compound & symmetry & system & method & remark & result \\
\hline
Si(100)-(2×1), with one H on each dimer atom, then modified (H replaced by I: 0.8 per nm²) & - & recoil ejection of I from the surface, kick along the outward normal to the I atom, which has 1 I-Si bond to the surface and is outermost, 1.18 nm² cell at 0 K, one trajectory after a recoil of 4.331 eV & r²SCAN molecular dynamics & - & potential energy gain after 20.59 fs 0.55 eV; potential energy gain after 42.59 fs 1.32 eV; potential energy gain after 71.19 fs 2.25 eV; potential energy gain after 104.19 fs 3.00 eV; potential energy gain after 148.19 fs 3.27 eV \\
amorphous ternary oxide containing indium and gallium in a mole ratio of 1 to 1 & - & O atom (bonded to 2 In and 2 Ga; 2.88 Å from the defect) at an O vacancy (charge +2; the missing O was bonded to 3 Ga; nearest metals Ga at 2.0 Å, Ga at 2.2 Å, Ga at 2.3 Å, Ga at 3.2 Å and In at 3.5 Å) & r2SCAN meta-GGA & such values missed their lab check; a learned potential made the glass & NQCC C_Q for ¹⁷O 3.38 MHz; EFG tensor asymmetry 0.59 \\
4H-carborundum & P6$_{3}$mc & Si-on-C antisite defect neighboring an As substitutional on Si (SiC–AsSi), in its lowest form at each charge & DD-r²SCAN & not checked against measurements & minimum principal component of the elastic dipole tensor, charge state -1, Fermi level at the valence band maximum (positive for expansion) 18.0 eV; intermediate principal value of the force dipole tensor (elastic dipole, positive for dilation of the crystal) in the -1 charge state, E$_{F}$ at the valence band top 32.1 eV; largest principal elastic dipole component, q = -1, Fermi level referenced to and set at the VBM (positive sign for lattice dilation) 40.1 eV \\
otherwise H-covered Ge(001)-2×1, strained by −1.5% in its plane & - & reaction Cl* + H* → HCl(g) (recombinative desorption) at neighbouring atoms of two dimers in one row (Ge-Cl and Ge-H), 2.48 nm² cell & rev-vdW-DF2//r²SCAN+rVV10 & not checked against measurements & reaction energy with products at infinite separation 1.91 eV; reaction energy to the adsorbed products, before desorption 1.89 eV; E$_{des}$ of the gaseous product 0.02 eV \\
cubic scandium(III) oxide & - & Sc-site vacancy neighboring a N substitutional on O (VSc–NO), charge +4, C1 symmetry, local vibrational mode: the 2nd highest of 5 found about its light atoms & PBEsol at r²SCAN's lattice & its lab check passed, but had no case like this & harmonic frequency 1326 cm^-1 \\
NbSi2 & P6222 & free-standing 0.48 nm diameter [0001] nanowire, 8 atoms per repeat, as Nb3Si5 & r2SCAN meta-GGA & this method missed its lab check on elements' work functions; partly reconstructed from the ideal cut & work function 4.27 eV \\
OH- and NH-covered beta-phase Si$_{3}$N$_{4}$(0001) (6.0 and 6.0 per nm², respectively) & - & C atom (in C10H31N5Ta, which has no bond to the surface; bonded to 3 H and N; one of 10 alike) of reacted Ta(NMe2)5 (turned into C10H31N5Ta (with H from the slab, with no bond to the surface)), coverage 0.67 per nm² & r²SCAN on r²SCAN+rVV10 geometries & the surface is metastable, as it has a lower form; other products may be lower & Q$_{Bader}$ of C (ground state) 0.34 e; Bader charge on core-ionised C, counting the hole's positive charge -0.75 e; extra electrons in the adsorbate's Bader volumes with the core hole relative to the ground state (overestimate of charge transfer) 0.05; peak-to-peak variation of the initial-state carbon 1s shift among like atoms 0.80 eV \\
hafnium zirconate (HfZrO$_{4}$) & Pc & C substitutional on O neighboring a C substitutional on O (CO–CO), polar orthorhombic phase, Hf and Zr in alternate (001) planes, charge +4, at a 4-fold site of O, C1 symmetry, local vibrational mode: the 2nd highest of 4 & HSE06 at r²SCAN's lattice & its lab check passed, but had no case like this; the structure may be metastable in r2SCAN & harmonic frequency 1168 cm^-1 \\
Ag at the coincidence-lattice interface between Rh(111) and Si-terminated 3C-SiC(111) & - & one solute atom per 0.75 nm², matched at 4:3 surface cells, rotated by 30°, SiC strained by 0.7% and 0.7% & r2SCAN meta-GGA & this method missed its lab check; an idealized interface, with no sites tried inside the SiC; the conductor would break within itself first; includes a transfer of charge that parted faces wouldn't have & Rice-Wang ΔW$_{sep}$ per solute, solute retained on the cleaved SiC surface (< 0 embrittling) -0.58 eV; solute-induced change in the work of separation per unit area, with the solute left on the SiC fracture surface -0.12 J/m^2 \\
Ag diffusion along the Σ9 (221)[1-10] symmetric tilt grain boundary in fcc Rh & - & - & r2SCAN meta-GGA & this method missed its lab check & E(substitutional Ag) − E(most stable Ag state there) 0.00 eV; energy of substitutional Ag paired with an Rh-site vacancy, relative to the lowest-energy Ag state there 0.56 eV; Ag interstitial(cy) energy relative to the Ag ground-state configuration there 1.88 eV \\
the aqueous cleavage of the Si-N bond of Si(SiH3)3-NHSiH3 (a cluster model of silicon-rich nitride) by water & - & 3 further explicit waters, in pure water, associative path & B3LYP-D4/C-PCM & this method missed its lab check; ωB97M-V's Si-N barriers are far below those from measured etch rates & ΔG(lower → upper point) at T = 25 °C using the barrier-determining pair from ωB97M-V 117.0 kJ/mol \\
TaN & P-62m & S trapped at a vacancy of Ta, the lowest of the inequivalent Ta sites, S next to 1 Ta and 3 N & r²SCAN+rVV10 on rescaled r²SCAN geometries & not checked against measurements; the small cell strains the interstitial, raising its energy; includes the vacancy's move to another kind of site & binding energy E$_{b}$ between the vacancy and the S interstitial (zero-point vibrations omitted, positive if binding is favourable) 2.31 eV; S–vacancy binding energy (relative to interstitial S, positive for attraction, with r2SCAN ZPE correction) 2.35 eV \\
gas-phase dissociation Fe(CO)3(thf)⁺ → Fe(CO)2(thf)⁺ + CO & - & thf: tetrahydrofuran & ωB97M-V//ωB97X-D3(BJ) & not checked against measurements; far from the other functionals; a ground state's spin is unsure & ΔE of dissociation at 0 K 0.92 eV \\
Ta-substituted β-Ga$_{2}$O$_{3}$ (C2/m, Ta on Ga sites, Ta/(Ta+Ga) = 8.33 at.%, 3.2×10²¹ cm⁻³) & - & periodic array of neutral dopants, site beside 6 O, at the undoped r2SCAN lattice, site symmetry m, no spin-orbit coupling & r2SCAN meta-GGA & the same calculation in HSE06 missed its lab check; dopant states pin the Fermi level, so the carrier count is an estimate & electron optical effective mass along a from the rigid bands of the pristine host at equal carrier density 0.547 mₑ; m*$_{opt}$ along b (rigid-band model of the undoped host at the same electron density) 0.519 mₑ; optical effective mass perpendicular to the ab plane of the undoped host in the rigid-band approximation at the same electron concentration 0.518 mₑ \\
hexagonal La$_{2}$O$_{3}$(0001) surface, bare to begin with, after 7.5 O per nm² were each replaced by 2 F & - & 1.20 nm² cell & HSE06//r²SCAN+rVV10 & a rebuilt layer, which a real surface needn't reach & VBM of the upper half of the slab vs. vacuum -6.25 eV; conduction band edge of the slab's upper half on the absolute (vacuum) scale -0.87 eV \\
GaSb (F-43m) with O on 6.25% of the Sb sites (1.1×10²¹ cm⁻³) & - & periodic array of neutral dopants, at the undoped r2SCAN+rVV10 lattice, site symmetry 3m, no spin-orbit coupling & HSE06 on r²SCAN geometries & not checked against measurements; another form is close in energy, and other methods may prefer it; its carriers are neither clearly free nor bound & height of the L valley above the bottom of the conduction band in the pure host 0.178 eV; position of the conduction band's Δ minimum (k = 0.81 ΓX) with respect to E$_{c}$ before doping 0.527 eV \\
magnesia (MgO) & - & O-site vacancy neighboring a Sc substitutional on Mg (VO–ScMg), charge +1, atom: Mg with 5 O at 2.06 to 2.14 Å, 2.1 Å from the defect & HSE06 ΔSCF on r²SCAN geometries & such values missed their lab check, which had only other elements; the frozen core may make Mg's shifts 10 to 20% too large & Mg 2p core-level shift relative to the perfect crystal 0.07 eV \\
near-interface H interstitial in the nitrided SiO$_{2}$/4H-SiC(11-20) stack & - & 3.7 Å into the 4H-SiC from interface 1, bonded to 1 C + 1 Si at charge +1, bonded to 3 Si at charge -1 & TASK & one site in one model; shallow levels aren't counted & q(E$_{F}$ = E$_{VBM}$), 4H-SiC 1 e; stable charge state for E$_{F}$ at the 4H-SiC conduction band minimum -1 e \\
BN & F-43m & interstitial Pt, in the lowest form on its migration path & HSE06 hybrid DFT & not checked against measurements & V$_{rel}$ (q = 0) 23.7 Å³ \\
ruthenium metal (Ru) & P6$_{3}$/mmc & complex of an interstitial H atom and a substitutional S_Ru defect, 96-site supercell, 2.42 Å apart, sharing no host neighbours, H beside 5 Ru & PBEsol on rescaled r²SCAN geometries & not checked against measurements & binding energy (positive for attraction) 0.217 eV \\
α-cristobalite SiO$_{2}$(101) with a single-silanol density of 4.9 nm⁻² & - & band of the antisymmetric C-H stretch of CH3 bonded to O (6 modes per cell) at the reacting site after the step Hf-O-H* + Ti(OMe)4 → Hf-O-Ti(OMe)3* + MeOH (earlier: HfCl4 binds at O-H and loses Cl as HCl, then H2O replaces the grafted group's Cl with OH, releasing HCl (three times)), 1.6 nm² cell & r²SCAN+rVV10 & such values missed their lab check in r2SCAN+rVV10; the product may have lower forms & lowest harmonic frequency in the band 3059 cm^-1; upper end of the band's harmonic frequency range 3099 cm^-1 \\
In-Ga-Zn oxide (amorphous, 2:3:1 metal atomic ratio) & - & 12 Zn atoms, defect-free, quenched sample 6 & r²SCAN with semicore states & such values missed their lab check; a learned potential made the glass & site-averaged absolute value of C_Q for ⁶⁷Zn (all Zn sites) 23.8 MHz; average absolute ⁶⁷Zn NQCC (C_Q) across the 9 sites bonded to 4 O atoms 21.8 MHz \\
amorphous-phase Si$_{4}$O$_{5}$N$_{2}$ & - & reaction Si-O + HCl → Si-Cl + H-O of one molecule with one Si-O bond, at one 1.61 Å bond picked as typical, with the attacked Si bonded to 2 O and 2 N, and the leaving O to 2 Si at an angle of 167° to the bond & PBE0-D3(BJ) on r²SCAN+rVV10 geometries & not checked against measurements; a learned potential made the glass & energy of the unreacted molecule adjacent to the bond vs. the isolated molecule and guest-free glass 0.47 eV \\
a-SiO$_{2}$ with OH:Si = 1:6 (Si$_{36}$O$_{75}$H$_{6}$ cell) & - & one Cl2 molecule, at one cell's bottleneck, in a ring of 10 Si and 10 O atoms, centred 1.65 Å from the nearest atom of the undisturbed glass, closest contact Cl to H 2.58 Å & r²SCAN+rVV10 & not checked against measurements; the glass is a bond-switching model & permeation activation energy E$_{P}$ (maximum along the most favorable pathway through the glass, measured from the free gas) 1.19 eV; diffusion activation energy E$_{D}$ (maximum along the most favourable pathway through the glass, measured from the most stable site) 1.79 eV; zero-point contribution to the permeation barrier 0.04 eV \\